First-principles data

Compound, Space group, System, Method, Remark, Result, measured
Gd2O3, "Ia-3, cubic", "zirconium substituting for gadolinium (site 1 of 2), 1 of 16 replaced", hybrid DFT (HSE06), -, calculated widest band gap in the vicinity of the Fermi level 4.875 eV; calculated highest occupied to lowest unoccupied eigenvalue gap 0.000 eV, undoped Gd2O3 (Ia-3): band gap 5.6 eV
Ga4Al4As7Sb, "Cm, monoclinic", "neutral aluminum-site vacancy (site 4 of 4), 32-atom supercell", hybrid DFT (HSE06), "doubtful: the moment doesn't fit the electron count, so bands are partly filled on this k-mesh", calculated widest band gap in the vicinity of the Fermi level 0.714 eV; calculated highest occupied to lowest unoccupied eigenvalue gap 0.000 eV; net spin magnetic moment per cell 1.5 Bohr magnetons; largest on-site spin moment 0.304 Bohr magnetons, -
Cs2LiBi, "Cmcm, orthorhombic", "neutral bismuth-site vacancy, 32-atom supercell", DFT (LDA), doubtful, calculated widest band gap in the vicinity of the Fermi level 0.383 eV, -
LiZn2GaO4, "I-42m, tetragonal", "neutral lithium-on-zinc antisite, 32-atom supercell", PBEsol+D3(BJ), -, calculated widest band gap in the vicinity of the Fermi level 2.042 eV; calculated highest occupied to lowest unoccupied eigenvalue gap 0.000 eV, -
Na2LiCoH6, "P-3m1, trigonal", "neutral lithium-on-cobalt antisite, 60-atom supercell", DD-r²SCANH, doubtful, calculated widest band gap in the vicinity of the Fermi level 3.039 eV, -
Mg2SnSiN4, I-42m, "Al substituting for Si, 1 in 5", hybrid DFT (HSE06), -, calculated widest band gap in the vicinity of the Fermi level 2.588 eV; calculated highest occupied to lowest unoccupied eigenvalue gap 0.000 eV, -
Zn6S5Se, "P31m, trigonal", "neutral zinc-site vacancy (site 2 of 3), 36-atom supercell", EV93, "doubtful: the moment doesn't fit the electron count, so bands are partly filled on this k-mesh", calculated widest band gap in the vicinity of the Fermi level 2.611 eV; calculated highest occupied to lowest unoccupied eigenvalue gap 0.000 eV, -
CsTlIn2I4, "P2/m, monoclinic", -, RS-DDH, -, calculated widest band gap in the vicinity of the Fermi level 3.104 eV; calculated highest occupied to lowest unoccupied eigenvalue gap 3.104 eV, -
Na2GaI3, "Immm, orthorhombic", "sulfur substituting for iodine (site 2 of 2), 1 of 27 replaced", DFT-PBEsol, -, calculated widest band gap in the vicinity of the Fermi level 2.061 eV; calculated highest occupied to lowest unoccupied eigenvalue gap 0.000 eV, -
NaTl3Br4, "Cmmm, orthorhombic", "tellurium substituting for bromine (next to 2 Na and 4 Tl), 25% Te-doped", WC, -, calculated widest band gap in the vicinity of the Fermi level 0.827 eV; calculated highest occupied to lowest unoccupied eigenvalue gap 0.000 eV, -
BeAg2SnSe4, "I-4, tetragonal", -, DD-RSH-CAM, -, calculated widest band gap in the vicinity of the Fermi level 1.725 eV; calculated highest occupied to lowest unoccupied eigenvalue gap 1.725 eV, -
Cu2HgSnTe4, I-42m, -, hybrid DFT (HSE06), -, calculated widest band gap in the vicinity of the Fermi level 0.383 eV; calculated highest occupied to lowest unoccupied eigenvalue gap 0.383 eV, -
Ga2AlP3, Pm, "neutral Al vacancy (site 1 of 2), 24-atom cell", DD-PBE0, "doubtful: the moment doesn't fit the electron count, so bands are partly filled on this k-mesh", calculated widest band gap in the vicinity of the Fermi level 1.312 eV; calculated highest occupied to lowest unoccupied eigenvalue gap 0.000 eV; net spin magnetic moment per cell 0.750 Bohr magnetons; largest on-site spin moment 0.165 Bohr magnetons, -
NaLa2TlTe4, "P2/m, monoclinic", -, DFT-PBEsol, -, calculated widest band gap in the vicinity of the Fermi level 0.876 eV; calculated highest occupied to lowest unoccupied eigenvalue gap 0.876 eV, -
KAgC2, "P4/mmm, tetragonal", "copper substituting for silver, 1 of 8 replaced", hybrid DFT (HSE06), -, calculated widest band gap in the vicinity of the Fermi level 3.366 eV; calculated highest occupied to lowest unoccupied eigenvalue gap 3.366 eV, -
rock-salt PbSe, Fm-3m, "Ta substituting for Pb, 1 in 16", hybrid DFT (HSE06), "doubtful: the moment doesn't fit the electron count, so bands are partly filled on this k-mesh", calculated widest band gap in the vicinity of the Fermi level 0.791 eV; calculated highest occupied to lowest unoccupied eigenvalue gap 0.000 eV; net spin magnetic moment per cell 2 Bohr magnetons; largest on-site spin moment 1.371 Bohr magnetons, undoped PbSe (Fm-3m): band gap 0.28 eV (direct)